{"compound": "monoclinic SrNi2C2", "space_group": "Pm", "method": "r²SCAN", "formation energy from the elements [eV atom⁻¹]": -0.01}
{"compound": "rhombohedral HfZr2O6", "space_group": "R-3m", "method": "r²SCAN", "formation energy from the elements [eV atom⁻¹]": -3.50}
{"compound": "monoclinic RbLu(SO4)2", "space_group": "P2/c", "method": "r²SCAN", "formation energy from the elements [eV atom⁻¹]": -2.25}
{"compound": "monoclinic Pt3P2", "space_group": "Cm", "system": "spin polarisation off", "method": "r²SCAN", "formation energy from the elements [eV atom⁻¹]": -0.45}
{"compound": "tetragonal BeGeN2", "space_group": "I-42d", "method": "r²SCAN", "formation energy from the elements [eV atom⁻¹]": -0.76}
{"compound": "Fe2WO6", "space_group": "Cc", "method": "r2SCAN+U", "formation energy from the elements [eV atom⁻¹]": -1.87}
{"compound": "hexagonal Sc2CrFe3", "space_group": "P63/mmc", "method": "r²SCAN", "formation energy from the elements [eV atom⁻¹]": -0.04}
{"compound": "cubic LiCu4AlO8", "space_group": "F-43m", "method": "r2SCAN+U", "formation energy from the elements [eV atom⁻¹]": -1.24}
{"compound": "P4S5", "space_group": "P21", "method": "r2SCAN+rVV10", "formation energy from the elements [eV atom⁻¹]": -0.19, "experiment": "formation enthalpy -72.8 kcal/mol (298 K)"}
{"compound": "orthorhombic HfSnO4", "space_group": "Pca21", "method": "r2SCAN+rVV10", "formation energy from the elements [eV atom⁻¹]": -2.84}
{"compound": "triclinic BiInWSe5", "space_group": "P1", "method": "r2SCAN+rVV10", "formation energy from the elements [eV atom⁻¹]": -0.54}
{"compound": "triclinic BaGeO2", "space_group": "P-1", "method": "r²SCAN", "formation energy from the elements [eV atom⁻¹]": -2.29}